Simulation summary

With r2SCAN+rVV10, we obtain for hydroxyl-terminated monoclinic HfO2(001) with 7.6 bridging OH/nm², loaded with 3.8 HCl/nm² (1.05 nm² cell) (remark: from a provisional projection) a mean ICOHP of the intact back bonds to Hf before the modification (surface O bonded to 1 H of the added atoms) of -6.67 eV and a mean ICOHP of the intact back bonds to Hf after the modification (surface O bonded to 1 H of the added atoms) of -4.95 eV.

Calculations on a shorted capacitor of tetragonal (P4mm) KNbO3 (001) between Pd(001) electrodes (16 cation planes thick, ending in NbO2 below and KO above, fcc Pd strained to fit the film, abrupt single-domain model, polarized toward the top interface, reached by spontaneous reversal from the opposite polarity, planes counted from the interface that the polarization points away from) with r2SCAN+rVV10 (remark: not checked against measurements) yield a mean cation Bader charge in cation plane 1 of 2.66 e, a mean cation Bader charge in cation plane 2 of 0.84 e, a mean cation Bader charge in cation plane 3 of 2.84 e, a mean cation Bader charge in cation plane 4 of 0.83 e, a mean cation Bader charge in cation plane 5 of 2.84 e and a mean cation Bader charge in cation plane 6 of 0.83 e.

Calculations on the reaction SiCl3CH3* → CH3* + SiCl3* on Ru(0001) with rev-vdW-DF2 (remark: this method missed its lab check; further bonds break past the saddle) yield an activation barrier from the adsorbed reactant of 0.47 eV and an energy of the transition state relative to the gas-phase reactant of -0.19 eV.

Calculations on the gas-phase dissociative ionization e⁻ + Ru(CO)3(CNMe) → Ru(CO)3⁺ + CNMe + 2 e⁻ (CNMe: methyl isocyanide) with ωB97M-V//ωB97X-D3(BJ) (remark: not checked against measurements; far from the other functionals) yield a thermochemical threshold energy at 0 K of 9.03 eV.

With LAK on r2SCAN geometries, we obtain for an In atom (bonded to 6 O; to 5 O without the defect; 3.57 Å from the defect) at interstitial H (charge -1; as a hydroxyl; nearest metals Zn at 2.4 Å, Ga at 2.5 Å, In at 2.7 Å, In at 2.7 Å and In at 2.7 Å) in In-Ga-Zn oxide (amorphous, 2:1:3 metal atomic ratio) (remark: such values missed their lab check, which had only other elements; a learned potential made the glass; metals trap two of the electrons, and in HSE06 such forms are almost never as stable as charge +1; includes a lasting rearrangement of the glass) a quadrupole coupling C_Q of ¹¹⁵In of -71 MHz.

Calculations on the reactant complex of the gas-phase reaction Si(CH3)3(N(CH3)2) + cyclo[OSiH2OSiH2OSiH2OSiH2] → Si(CH3)3(OSiH2OSiH2OSiH2OSiH2N(CH3)2) (singlet; second reactant: a molecular model of a siloxane ring of four Si; surface modeled: silica) with ωB97X-D3(BJ) yield a Si-N distance (bond that the reaction breaks) of 1.80 Å, a Si-N Mayer bond order (bond that the reaction breaks) of 0.85, a Si-O distance (bond that the reaction breaks) of 1.66 Å, a Si-O Mayer bond order (bond that the reaction breaks) of 0.99, a Si-O distance (bond that the reaction forms) of 3.10 Å and a Si-O Mayer bond order (bond that the reaction forms) of 0.00.

With harmonic transition-state theory on r2SCAN+rVV10//rev-vdW-DF2, we obtain for the reaction SiH* → H* + Si* on Si-terminated TiSi(210) (axes b < c < a) (remark: the same calculation in rev-vdW-DF2 missed its lab check on barriers) a log10 of the forward rate constant in s⁻¹ (200 °C) of 10.4, a log10 of the forward rate constant in s⁻¹ (300 °C) of 10.9, a log10 of the forward rate constant in s⁻¹ (400 °C) of 11.3 and a log10 of the backward rate constant in s⁻¹ (300 °C, per site at unit coverages) of 9.6.

Calculations on the gas-phase reaction Al(NMe2)(OiPr)2 → Al(NMe2)(OiPr) + OiPr with a collision-limit estimate on r2SCAN-D4//PBE0-D3(BJ) (remark: not checked against measurements) yield a log10 of an upper bound on the high-pressure rate constant in s⁻¹ (200 °C) of -30.0, a log10 of an upper bound on the high-pressure rate constant in s⁻¹ (300 °C) of -21.2 and a log10 of an upper bound on the high-pressure rate constant in s⁻¹ (400 °C) of -15.0.

Calculations on the aqueous cleavage of the Si-C bond of Si(OH)3-CH2SiH3 (a cluster model of SiC or SiCO) by F⁻ (no further explicit waters, etchant at 1 mol/L, associative path) with ωB97M-V/C-PCM//B3LYP-D4 (remark: this method missed its lab check; B3LYP-D4 and ωB97M-V disagree, so the saddle may be misplaced; with so few waters the separated reactants lie too high, so the etchant seems too reactive) yield a Gibbs energy barrier at 25 °C (largest rise from the reactants or any minimum reached first) of 83.6 kJ/mol and a log10 of the Eyring rate per bond in s⁻¹ (25 °C, 1 mol/L of etchant) of -1.8.

Calculations on Si–Si bond breaking by F⁻ attack on Si(OH)2F-SiH3 in water (cluster model for Si) (3 further explicit waters, etchant at 1 mol/L, associative path) with r2SCAN-D4/SMD//B3LYP-D4 (remark: this method missed its lab check) yield a Gibbs energy barrier at 25 °C (largest rise from the reactants or any minimum reached first) of 51.1 kJ/mol and a log10 of the Eyring rate per bond in s⁻¹ (25 °C, 1 mol/L of etchant) of 3.8.

With DFT-HSE06, we obtain for H at the P position in zinc-blende GaP in F-43m (charge +2, H relaxed off the site) (remark: rough, as an atom is too loosely held to be harmonic) a stretching force constant between H and Ga (the nearest Ga among the neighbors of H and of its starting site) of 8.0 eV/Å² and a stretching force constant between H and Ga (the 2nd to 4th nearest Ga among the neighbors of H and of its starting site) of -0.6 eV/Å².

With rev-vdW-DF2//r2SCAN+rVV10, we obtain for the removal of one surface atom as GaF3(g) on reconstructed fluorinated β-Ga2O3(010) with terminal and bridging F after adsorption of 1.5 HF/nm² (1.37 nm² cell) (remark: not checked against measurements; a rebuilt layer, which a real surface needn't reach; an upper bound) a removal energy (at the easiest site found, with any ligands taken from the surface) of 3.27 eV.